Zr4P3S (space group R-3m, rhombohedral), neutral S vacancy, 32-atom supercell
functional: HSEsol
electronic density of states near the Fermi level (within about 0.4 eV): 0.394 states/eV per atom

LiCs2Sb (010) (space group Cmcm, orthorhombic), 8.7 Å thick
functional: hybrid DFT (HSE06)
specific surface energy: 0.26 J m⁻²

RhPd3La4 (space group Cm, monoclinic)
functional: DFT (r2SCAN)
K0: 73 GPa

2H-metallic silver, substitutional Li atom, substitution level 1/36
functional: rev-vdW-DF2
remark: doubtful: it includes the strain energy of another functional's geometry
substitution energy: -0.52 eV

TaTi4C4 (space group I4/m, tetragonal), neutral C self-interstitial, relative to the pure elements, supercell of 36 atoms
functional: DFT (r2SCAN)
defect formation enthalpy ΔHf: -2.56 eV

AlAu4 (001) (space group I4/m, tetragonal), 9.5 Å thick
functional: DFT-PBEsol
work function Φ: 4.56 eV

RuS (ruthenium monosulfide) (space group P4/nmm, tetragonal)
functional: HSE06+D3(BJ)
computed bandgap energy: 0.00 eV

Hf3Ta4NbC8 (space group Cm), neutral Hf vacancy (site 3 of 3), 48-atom cell
functional: DFT-PBEsol
electronic density of states near the Fermi level (within about 0.4 eV): 0.261 states/eV per atom

β-YPS, Li incorporated on the Si sublattice, substitution level 1/6
functional: DFT (r2SCAN)
lattice constant a: 6.887 Å
unit-cell parameter b: 9.006 Å
lattice constant c: 4.844 Å
mean dopant-site bond length (CN = 4): 1.806 Å
relative variation of the volume per atom: 2.538 %

Ga4Ag4TeSSe6 (space group P1, triclinic)
functional: DFT-PBEsol
remark: doubtful: the cell and its end members may not have kept one structure
mixing energy relative to Ag2Ga2SSe3 and Ag2Ga2TeSe3 in the P1 structure: -15.19 meV per atom

L21 AlFe2Ti (110), 4.1 Å thick
functional: DFT (r2SCAN)
remark: doubtful
magnetization M: 0.66 Bohr magnetons per atom

stannite-type SnCdCu2Te4, Fe incorporated on the Cu sublattice, substitution level 1/8
functional: DFT (LDA)
remark: doubtful: the run may have ended in a false, metastable or unconverged electronic or spin state
net spin magnetization integrated over the cell: 0.000 Bohr magnetons
largest atomic spin magnetic moment: 0.000 Bohr magnetons

Ta2HfGe2 (100) (space group P4/mbm, tetragonal), 3.5 Å thick
functional: hybrid DFT (HSE06)
work function Φ: 4.51 eV

BiLa2O2 (space group I4/mmm, tetragonal), Na incorporated on the Bi sublattice, substitution level 1/5
functional: DFT-PBEsol
electronic density of states near the Fermi level (within about 0.4 eV): 0.187 states/eV per atom

MoWTa2P4 (11-20) (space group P-6m2, hexagonal), 6.5 Å thick
functional: hybrid DFT (HSE06)
remark: doubtful: it includes the strain energy of another functional's geometry
specific surface energy: 2.68 J m⁻²

BiSn6In6Cu8Sb3 (space group Pm, monoclinic)
functional: MACE-MPA-0 (machine-learned potential)
cell volume per atom: 23.3 Å³ per atom